MoGe [P213] | r2SCAN | mass that the first step takes up as S 19.0 %